Sn on Zn's site in zinc-blende ZnS (F-43m) was studied in hybrid DFT (HSE06), where its nearest-neighbour distance dNN of Sn (neighbour: S), charge +2 equals 2.41 Å, its magnitude of the Sn displacement from its lattice site for defect charge +2 equals 0.02 Å, its nearest-neighbour distance dNN of Sn (neighbour: S), charge +1 equals 2.53 Å, its magnitude of the Sn displacement from its lattice site for defect charge +1 equals 0.04 Å, its nearest-neighbour distance dNN of Sn (neighbour: S), charge 0 equals 2.59 Å and its magnitude of the Sn displacement from its lattice site for defect charge 0 equals 0.61 Å.